At the HSE06 level, chromium at a substitutional site in elemental silicon (Si) (charge 0, spin 1, about Td symmetry, nucleus: Si with 4 Si at 2.35 to 2.36 Å, 3.87 Å from the atom with the most spin, mean of 12 alike) (remark: may be spin-contaminated) shows a spin-up minus spin-down electron count in the atom's Voronoi cell of -0.012 electrons, a local s-channel spin population (PAW-sphere projection) of 0.001 electrons, a p-orbital spin population in the atom's PAW sphere of -0.002 electrons and a d-orbital spin population in the atom's PAW sphere of -0.002 electrons.

At the r2SCAN on HSE06 geometries level, Mn on Si's site in 4H-SiC (P63mc) (4H polytype, charge -1, spin 2, on the quasi-cubic site of Si, about Cs symmetry, nucleus: Si with 4 C at 1.85 to 1.90 Å, 3.12 Å from the atom with the most spin, mean of 2 alike) shows a spin-up minus spin-down electron count in the atom's Voronoi cell of 0.021 electrons.

According to HSE06, a vacant hafnium site in o-hafnium(IV) oxide (Pca2_1) (charge -1, spin 1/2, about C1 symmetry, nucleus: Hf with 7 O at 2.02 to 2.40 Å, 2.4 Å from the atom with the most spin) (remark: the state is in doubt; the electron may be partly the host's own) has a spin-up minus spin-down electron count in the atom's Voronoi cell of 0.000 electrons and a d-orbital spin population in the atom's PAW sphere of -0.001 electrons.

According to PBEsol on HSE06 geometries, Mg on Si's site next to P on Si's site in alpha-quartz SiO2 (P3221) (charge 0, spin 1/2, about C1 symmetry, nucleus: P with 4 O at 1.48 to 1.55 Å, part of the defect, 4.16 Å from the atom with the most spin) (remark: HSE06, which gave the structure, may spread the hole too far) has a spin-up minus spin-down electron count in the atom's Voronoi cell of 0.000 electrons.